Computed values

Calculations on the (100) face of NpFe₂Si₂ (space group I4/mmm) (7.8 Å film) with PBEsol (remark: doubtful) yield a net spin moment of 0.3 μB per atom. With PBEsol, we obtain for Fe₅Co₄Pd (space group P4/m) a net spin moment of 2.1 μB per atom. Calculations on the (110) surface of Sc4FeZn3 (space group P4/mmm) (6.8 Å film) with HSE06 yield a net spin moment of 0.0 μB per atom. Calculations on the (110) surface of MoCoGa (space group I4mm) (13.7 Å film) with vdW-DF2 yield a net spin moment of 0.1 μB per atom.